* GaSb3Se4Te2 (R3m): optB88-vdW volume per atom 29 Å3/atom
* LiPd2Au9 intermetallic (P-3m1): MACE-MPA-0 (machine-learned potential) volume per atom 17 Å3/atom
* ordered Cd0.25Zn0.75Te0.75S0.25 (Amm2): PET-MAD-S 1.6 (machine-learned potential) volume per atom 28 Å3/atom
* ordered Mg0.4Cd0.4Hg0.2Se0.2Te0.8 (Cm), ε_biax = -2% in the (010) plane: PET-MAD-S 1.6+D3(BJ) (machine-learned potential) volume per atom 32 Å3/atom